DFT results

At the GGA-PBEsol level, FeCoNi4Zn2C2 (I4/mmm) (remark: without LO-TO splitting) shows a highest zone-center phonon frequency of 853 cm⁻¹. At the PET-OMat-S (machine-learned potential) level, PbTeWO$_6$ (P3, no. 143) (remark: without LO-TO splitting) shows a highest zone-center phonon frequency of 802 cm⁻¹. At the PET-MAD-S 1.6+D3(BJ) (machine-learned potential) level, KInI$_3$ (R3, no. 146) (remark: without LO-TO splitting) shows a highest zone-center phonon frequency of 123 cm⁻¹. According to CHGNet 0.3.0 (machine-learned potential), Ca$_3$CdNb$_2$O$_9$ (P$\bar{3}$m1, no. 164) (remark: without LO-TO splitting) has a highest zone-center phonon frequency of 851 cm⁻¹. At the PET-OMat-S (machine-learned potential) level, Pt6Cu3AlIn2 (C2/m) (remark: without LO-TO splitting) shows a highest zone-center phonon frequency of 278 cm⁻¹. At the GGA-PBEsol level, MnFeCd (Pnma) (remark: without LO-TO splitting) shows a highest zone-center phonon frequency of 241 cm⁻¹. According to GGA-PBEsol, BaHgZn2 (R3m) (remark: without LO-TO splitting) has a highest zone-center phonon frequency of 166 cm⁻¹. According to HSE, RhCu$_3$Al$_6$ (P3m1, no. 156) (remark: without LO-TO splitting) has a highest zone-center phonon frequency of 367 cm⁻¹.